Calculated properties

r²SCAN+rVV10 run on LaCeO2I2 (No. 99) finished: electron DOS effective mass = 2.2 m0, conduction-band effective DOS at 300 K = 8.5e+19 cm⁻³, energy distance to the next-lowest conduction band with the same spin orientation = 0.21 eV, absolute energy difference between the majority- and minority-spin conduction band edges = 0.57 eV, hole effective mass m_h* = 41 m0, DOS effective mass m*_DOS (holes) = 13 m0